Simulation summary

Q: What does HSE06 give for ordered Mg1.5Zn1.5BN3 (I4mm)?
A: The theoretical energy gap is 0.9 eV.